Simulation summary

We ran r²SCAN on Ru<sub>2</sub>Ge (Pnma, #62) and found that its unscreened Drude plasma frequency ħω_p is 3.43 eV, its lowest bare plasma energy over all polarisations is 2.68 eV, its energy of the lowest-lying plasmon is 23.37 eV, its −ε<sub>1</sub>/ε<sub>2</sub> at 633 nm is 0.01, its solar absorptance of an opaque sample is 37 % and its luminous transmittance of a 10 nm thick film is 14 %.
When Y<sub>2</sub>Be<sub>2</sub>FeSi<sub>2</sub>O<sub>10</sub> (P2<sub>1</sub>/c, #14) is calculated with r2SCAN+U, the net spin moment is 0.0 μ_B/atom.
When Tl2Ag2PdO6 (C2/m) is calculated with r²SCAN, the calculated bandgap is 0.6 eV.
We ran r2SCAN+rVV10 on ZnIn2Se4 (I-4) and found that its bulk modulus B is 38 GPa.
When Y2CoGe2 (C2/m) is calculated with r²SCAN, the mean net atomic charge of Y from Bader analysis is 1.57 e, the mean net atomic charge of Co from Bader analysis is -0.51 e and the mean net atomic charge of Ge from Bader analysis is -1.32 e.
When sodium orthophosphate (Pmn2<sub>1</sub>, #31) is calculated with r2SCAN shifted to the HSE06 gap, the optical absorption edge at 1 μm⁻¹ (direct transitions only) is 6.90 eV, the calculated absorption edge offset above E<sub>g</sub> is 1.13 eV, the optical absorption edge at 10 μm⁻¹ (direct transitions only) is 7.40 eV, the α<sub>direct</sub> at λ = 589 nm is 0.00 per μm and the ideal solar cell efficiency for a 0.5 μm thick absorber with direct absorption only is 0.0 %.
When K<sub>2</sub>TlNiF<sub>6</sub> (R-3, #148) is calculated with r2SCAN+U, the average Bader volume of K is 19.4 Å³, the average Bader volume of Tl is 20.6 Å³, the average Bader volume of Ni is 8.9 Å³ and the average Bader volume of F is 15.2 Å³.
We ran r²SCAN on Zr5Rh (C2/m) and found that its rigidity modulus is 42.5 GPa, its Young's modulus E is 112 GPa, its Poisson's ratio ν is 0.32, its mass per unit volume is 7.29 g cm⁻³, its bulk modulus (K) is 101 GPa and its universal anisotropy index (5G_V/G<sub>R</sub> + K<sub>V</sub>/K<sub>R</sub> − 6) is 0.53.